DFT results

When the reaction Si-C + HBr → Si-Br + H-C of one molecule with one Si-C bond in hydrogenated a-SiCN containing 39 atom % H (Si36N22C28H54 supercell) (average of 3 typical bonds) is calculated with rev-vdW-DF2 on r²SCAN+rVV10 geometries (remark: the same calculation in r2SCAN+rVV10 missed its lab check on reaction energies; the glass is a bond-switching model; many such bonds gave no path), the E(product) − E(empty glass) − E(free molecule) is 0.47 eV.